Simulation summary

With r2SCAN on r2SCAN+rVV10 geometries, we obtain for an unsupported (001) nanosheet comprising 6 cationic layers of m-Hf0.5Zr0.5O2 (P21/c) (hafnium and zirconium occupying alternate planes, 2 H2O added to each face of the 27 Å² cell) (remark: the same calculation in r2SCAN+rVV10 missed its lab check) a surface energy (mean of both faces, relative to the crystal and free H2O at 0 K) of -0.1 J/m² and an energy change from the bare film (per H2O taken up, negative if favorable) of -1.461 eV. With r2SCAN+rVV10, we obtain for a free-standing (0001) film of 10 cation layers cut from layered hexagonal (P63/mmc) ZnO (indexed on a 3.4 × 3.4 × 4.4 Å cell, bare) (remark: not checked against measurements) a surface energy (mean of both faces) of 0.7 J/m², an energy relative to the bulk wurtzite (P63mc) phase of 199.7 meV per cation, an energy of the crystal that it was cut from relative to the bulk wurtzite (P63mc) phase of 106.9 meV per cation and a magnitude of the difference between its faces' vacuum levels of 0.00 eV. Calculations on an unsupported (010) nanosheet comprising 8 cationic layers of m-ZrO2 (P21/c) (clean surface) with one-shot HSE06 on r2SCAN+rVV10 orbitals and geometries (remark: not checked against measurements) yield a surface energy (mean of both faces) of 1.3 J/m² and an energy relative to the bulk monoclinic (P21/c) phase of 275.5 meV per cation. Calculations on a (11-21) slab of Ni2Al3 (P-3m1) (outer planes as cut: Ni/Al/Ni/Al at depths of 0.0/0.3/0.5/0.9 Å, axes: 4.0 × 4.0 × 4.9 Å) with RPBE//rev-vdW-DF2 (remark: not checked against measurements) yield a surface energy (at mid-range chemical potentials) of 2.2 J/m².